Calculated properties

| formula | symmetry | case | method | remark | result |
|---|---|---|---|---|---|
| indium aluminum nitride (In2AlN3) | P-3m1 | - | PET-OMat-S (machine-learned potential) | - | enthalpy of formation -0.12 eV atom⁻¹ |
| strontium hafnium lead oxide (Sr2HfPbO6) | Fm-3m | at 4.5 GPa | optB88-vdW | doubtful | electron effective mass 0.34 mₑ |
| AlBN2 | P3m1 | at 4 GPa | rev-vdW-DF2 | - | mean atomic volume 7.7 Å³ per atom |
| CsGeIBr2 | P4/mmm | - | r²SCAN | - | electron effective mass 0.09 mₑ |
| ZrHfSrBaO6 | R-3m | +2% uniaxial strain along [1-100], other dimensions held | PBEsol | - | electron effective mass 0.48 mₑ |
| Ir-Ag-Cu-Al compound Ir3AgCu4Al8 | Cm | -0.5% biaxial strain in the (100) plane | PBE | - | longest Al–neighbour distance in the first coordination sphere 3.174 angstrom; lattice strain Δd/d0 of the (100) planes 0.417 % |
| BaTe3 | P-421m | - | PET-OMat-S (machine-learned potential) | - | enthalpy of formation -0.89 eV atom⁻¹ |
| In4S3Se3 | R32 | - | PET-MAD-S 1.6 (machine-learned potential) | - | mean atomic volume 24.0 Å³ per atom |